Computed values

[r2SCAN] Ag [Fm-3m], -0.75% biaxial strain in the (001) plane: resistivity times mean free path, ρλ (along c) = 8.425 10⁻¹⁶ Ω m²
[PET-MAD-S 1.6 (machine-learned potential)] InBN2 [P-4m2]: formation energy = -0.09 eV per atom
[LDA] Al2Mo [I4/mcm], cell parameters taken from Al2Cu: density of states within about 0.4 eV of the Fermi level = 0.630 states/eV per atom
[PBEsol] TaSiC2 [P3m1]: lowest optical phonon at the zone centre (negative if imaginary) = 140.2 cm⁻¹, resistivity from phonons at 300 K (in the basal plane) = 70.84 μΩ cm, resistivity from phonons at 300 K (along c) = 60.22 μΩ cm, electron-phonon coupling constant λ = 0.927, electrons' mean free path at 300 K = 2.380 nm